DFT results

Task: estimate the r2SCAN result for tetragonal Ca2CuAu3Ge4 in No. 115.
Answer: wavelength of the dip in reflectivity 510 nm and dip reflectance 36 %

Q: What does r2SCAN give for cubic ScRuPdAl in No. 216?
A: The wavelength of the dip in reflectivity is 400 nm and the dip reflectance is 40 %.

Q: What does r2SCAN give for YNi2Sn2 in P4/nmm?
A: The wavelength of the dip in reflectivity is 480 nm and the dip reflectance is 38 %.

Task: estimate the r2SCAN result for orthorhombic Ca2Ni2Au in No. 71.
Answer: wavelength of the dip in reflectivity 630 nm and dip reflectance 50 %

Task: estimate the r2SCAN result for Zr4C2Sb in Cmcm.
Answer: wavelength of the dip in reflectivity 510 nm and dip reflectance 40 %

Task: estimate the r2SCAN result for tetragonal La2Pd3AgAs4 in No. 115.
Answer: wavelength of the dip in reflectivity 740 nm and dip reflectance 42 %

Q: What does r2SCAN give for monoclinic SrLa2Rh2 in No. 12?
A: The wavelength of the dip in reflectivity is 550 nm and the dip reflectance is 44 %.

Q: What does r2SCAN give for orthorhombic Mg6Ga5Ge in No. 65?
A: The wavelength of the dip in reflectivity is 520 nm and the dip reflectance is 65 %.